Simulation summary

When MnFe3ScIn3O12 [Pmma, orthorhombic] is calculated with r2SCAN+U+rVV10, the calculated density is 5.77 g/cc and the energy above the lowest-energy combination of other phases is 29 meV atom⁻¹.
We ran r2SCAN+rVV10 on MgMo2Se7 [P-3m1, trigonal] and found that its calculated density is 5.67 g/cc, its energy above the lowest-energy combination of other phases is 308 meV atom⁻¹, its cohesive energy is 3.72 eV per atom and its density of states at the Fermi level is 0.48 per eV per atom.
We ran r2SCAN+rVV10 on CoHf2Se6 [C2/m, monoclinic] and found that its calculated density is 7.44 g/cc, its energy above the lowest-energy combination of other phases is 42 meV atom⁻¹ and its cohesive energy is 4.95 eV per atom.
When Al2TaO5 [P21/c, monoclinic] (NSP calculation) is calculated with r²SCAN, the calculated density is 6.54 g/cc and the cohesive energy is 6.63 eV per atom.
When MnGeTeO6 [Pna21] is calculated with r2SCAN+U+rVV10, the calculated density is 5.47 g/cc and the energy above the lowest-energy combination of other phases is 170 meV atom⁻¹.
We ran r²SCAN on MnFeGe2 [Pmn21, orthorhombic] and found that its calculated density is 7.35 g/cc, its cohesive energy is 3.92 eV per atom and its density of states at the Fermi level is 0.435 per eV per atom.
When CaMnSiO5 [C2/c, monoclinic] is calculated with r²SCAN, the calculated density is 3.90 g/cc, the energy above the lowest-energy combination of other phases is 2 meV atom⁻¹ and the cohesive energy is 5.83 eV per atom.
We ran r²SCAN on Mo2MnB2 [P4/mbm, tetragonal] and found that its calculated density is 8.36 g/cc, its energy above the lowest-energy combination of other phases is -64 meV atom⁻¹, its cohesive energy is 5.87 eV per atom and its density of states at the Fermi level is 0.33 per eV per atom.